DFT results

r²SCAN run on bixbyite Sc2O3, oxygen–scandium divacancy, charge q = -3, host site Sc (CN 6, d(Sc–O) = 2.12 Å) (remark: the vacancy's electrons may be shared out unevenly) finished: Bader effective charge of an individual Sc atom at a distance of 3.2 Å from the defect center = 2.05 e, Bader effective charge of an individual O atom at a distance of 3.3 Å from the defect center = -1.40 e, O QTAIM charge (single atom, 3.4 Å from the defect centre, lower-valued of 2 site types there) = -1.39 e, Bader charge on a single O atom at 3.4 Å from the defect centre, the higher of 2 distinct values there = -1.31 e, Bader effective charge of an individual Sc atom at a distance of 3.4 Å from the defect center = 2.06 e, Bader effective charge of an individual O atom at a distance of 3.5 Å from the defect center = -1.41 e
r²SCAN run on HfN [Fm-3m], Sc migration by the vacancy mechanism, on Hf's site, paired with a vacancy of Hf finished: net Bader charge of the Sc atom in the transition state = 1.60 e, magnetic moment of Sc at the transition state = 0 μ_B, relaxation volume ΔV_rel at the transition state = 3.9 Å^3, minimum Sc-N distance at the transition state = 2.15 Å, minimum Sc-Hf distance at the transition state = 2.64 Å
r²SCAN run on an extra Sc atom in organosilicate glass (SiCOH) with two methyl groups to three Si, charge +2, mean over cells' lowest sites (remark: the glass is a bond-switching model) finished: Bader charge on the Sc atom = 1.65 e, net spin magnetization = 1 μ_B